## a free-standing (010) film of 6 cation layers cut from polar orthorhombic (Pca21) ZrO2, polar axis c, with 1 × (O replaced by 2 F) on each face per 27 Å² cell
r²SCAN+rVV10 results
remark: the same calculation in HSE06 missed its lab check; the k-mesh can miss a band edge
ionisation energy (from the bulk band edge, mean of both faces): 8.86 eV

## T-phase (P42/nmc) Hf$_{0.5}$Zr$_{0.5}$O$_{2}$ (112) film with 8 layers of metal ions and vacuum on both sides, indexed on a 3.6 × 3.6 × 5.2 Å cell, Hf and Zr in alternate planes, with 3 × (O replaced by NH) on each face per 37 Å² cell
r²SCAN+rVV10 results
remark: not checked against measurements; sensitive to the arrangement of H; the k-mesh can miss a band edge
ionisation energy (mean of both faces): 4.67 eV
electron affinity (mean of both faces): 1.00 eV
calculated band gap (counting any surface states): 3.68 eV

## free-standing (011) slab of polar orthorhombic (Pca21) HfO$_{2}$ with 12 cation layers, polar axis c, with 3 H2O taken up on each face and 1 × (H⁺ taken off on the positive face and H⁺ added on the negative face) per 37 Å² cell
one-shot HSE06 on r²SCAN+rVV10 orbitals and geometries results
remark: not checked against measurements; some molecules are loosely bound and turn easily; sensitive to the arrangement of H; the k-mesh can miss a band edge
ionisation energy (polarization's positive face): 7.27 eV
ionisation energy (polarization's negative face): 7.19 eV
electron affinity (polarization's positive face): 1.18 eV
electron affinity (polarization's negative face): 1.09 eV
calculated band gap (counting any surface states): 6.10 eV